[LAK on r2SCAN geometries] amorphous InGaZnO₄ with a low mass density of 5.24 g cm⁻³, Ga atom (bonded to 4 O; 2.34 Å from the defect) at interstitial H (charge +1; as a hydroxyl; nearest metals Ga at 2.3 Å, Zn at 2.5 Å, In at 2.6 Å, Ga at 2.8 Å and Zn at 3.4 Å) (remark: such values missed their lab check; a learned potential made the glass; includes a lasting rearrangement of the glass): quadrupole coupling C_Q of ⁷¹Ga = -12.1 MHz